R8 Ge [#148], neutral vacancy (site 2 of 2), 32-atom cell, from the pure elements by DFT-LDA (remark: doubtful: it includes the strain energy of another functional's geometry) => formation energy 1.56 eV
ordered Ge0.25Si0.75 [#156], neutral Si monovacancy (site 4 of 9), 48-atom cell, Si-rich by r²SCAN+rVV10 (remark: doubtful: it includes the strain energy of another functional's geometry) => formation energy 2.97 eV
In2Ga3AlAs6 [#6], neutral Al-on-In antisite defect (site 1 of 2), 24-atom cell, from the pure elements by SCAN (remark: doubtful: it includes the strain energy of another functional's geometry) => formation energy -0.55 eV
CuZnO2 [#156], neutral Cu-on-Zn antisite defect, 36-atom cell, from the pure elements by MACE-MPA-0 (machine-learned potential) => formation energy 2.05 eV
AlH3 [Pnnm], neutral Al vacancy (site 1 of 2), 48-atom cell, H-rich by SevenNet-l3i5+D3(BJ) (machine-learned potential) => formation energy 2.46 eV
Cd5ZnS2Se4 [P3m1], neutral Zn interstitial, 36-atom cell, from the pure elements by SevenNet-l3i5 (machine-learned potential) => formation energy 1.34 eV
SbAs [#160], neutral C interstitial, 32-atom cell, As-rich by MACE-MPA-0 (machine-learned potential) => formation energy 3.05 eV
Cd3S2Se [#44], neutral S-on-Se antisite defect, 30-atom cell, from the pure elements by revTPSS (remark: doubtful: it includes the strain energy of another functional's geometry) => formation energy -0.06 eV
GaAl5N6 [Cm], neutral Al vacancy (site 4 of 5), 36-atom cell, from the pure elements by PET-OMat-S (machine-learned potential) => formation energy 9.40 eV
1T-PtTe2, neutral Pt self-interstitial, 27-atom cell, Te-rich by rev-vdW-DF2 (remark: doubtful: it includes the strain energy of another functional's geometry) => formation energy 2.79 eV
LaOs4As12 [#204], neutral Os monovacancy, 34-atom cell, from the pure elements by optB88-vdW (remark: doubtful: it includes the strain energy of another functional's geometry) => formation energy 1.94 eV
Ti5NbRu6 [#139], neutral Ti monovacancy (site 1 of 3), 24-atom cell, from the pure elements by GGA-PBEsol => formation energy 3.62 eV
Si4Ge3C [#111], neutral Ge-on-Si antisite defect, under -3% of biaxial strain in the (001) plane, 32-atom cell, from the pure elements by WC (remark: doubtful: it includes the strain energy of another functional's geometry) => formation energy 0.33 eV
SnPt2S6 [#164], neutral Pt self-interstitial, 36-atom cell, from the pure elements by PBE+D3(BJ) => formation energy 1.19 eV
SrCaGe [#62], neutral Ge monovacancy, 24-atom cell, from the pure elements by PET-OMat-S (machine-learned potential) => formation energy 2.64 eV
MoGeSi [#107], neutral Ge-on-Mo antisite defect, 27-atom cell, from the pure elements by GGA-PBE => formation energy 4.52 eV
ordered InAs0.5Sb0.5 [#156], neutral Sb-on-In antisite defect (next to 1 As and 3 Sb), 36-atom cell, from the pure elements by r²SCAN (remark: doubtful) => formation energy 1.70 eV
SnPtS4 [#156], neutral S-on-Pt antisite defect, 24-atom cell, from the pure elements by PET-OMAD-S (machine-learned potential) (remark: doubtful: it includes the strain energy of another functional's geometry) => formation energy 2.47 eV
rock-salt ZrN [#225], neutral Zr monovacancy, 54-atom cell, N-rich by DFT-LDA (remark: doubtful: it includes the strain energy of another functional's geometry) => formation energy -0.45 eV
ordered Zr0.5Ti0.5N [#123], neutral Ti-on-Zr antisite defect, 32-atom cell, from the pure elements by MACE-MPA-0 (machine-learned potential) => formation energy -0.11 eV
Sc2InN3 [#164], neutral N monovacancy (next to 6 Sc), under +3% of biaxial strain in the (0001) plane ({111} on the underlying cubic axes), 24-atom cell, from the pure elements by MACE-MPA-0 (machine-learned potential) => formation energy 4.03 eV
ordered Hf0.75Zr0.25O2 [#121], neutral O monovacancy (site 1 of 2), 24-atom cell, from the pure elements by MACE-MPA-0 (machine-learned potential) => formation energy 5.77 eV
HfTi2N3 [#139], neutral N monovacancy (next to 1 Hf and 5 Ti), 30-atom cell, from the pure elements by GGA-PBEsol => formation energy 3.20 eV
TiWAl6 [#12], neutral C interstitial, 24-atom cell, from the pure elements by SCAN (remark: doubtful: it includes the strain energy of another functional's geometry) => formation energy 1.19 eV
ZrPtSi [#62], neutral Si-on-Pt antisite defect, 24-atom cell, from the pure elements by GGA-PBE => formation energy 2.15 eV
trigonal Cs3Sb2Cl9 [#150], neutral Sb monovacancy, 28-atom cell, from the pure elements by GGA-PBE => formation energy 4.56 eV
Al3PAs2 [#119], neutral Al self-interstitial, 30-atom cell, from the pure elements by GGA-PBE => formation energy 3.56 eV
TiTaAl6 [#123], neutral Ta monovacancy, 32-atom cell, from the pure elements by GGA-PBEsol => formation energy 1.74 eV
Ti3MoAl2N2 [#156], neutral Mo monovacancy, 32-atom cell, from the pure elements by GGA-PBE => formation energy 1.16 eV
Ni8GeSi3 [Pm], neutral Ni vacancy (site 2 of 8), 24-atom cell, from the pure elements by GGA-PBEsol => formation energy 1.20 eV
rock-salt BaS, neutral O interstitial, 32-atom cell, S-rich by MACE-MPA-0 (machine-learned potential) => formation energy -1.24 eV
Ti3TaSi8 [#8], neutral Si monovacancy (site 1 of 6), 24-atom cell, from the pure elements by r²SCAN => formation energy 0.13 eV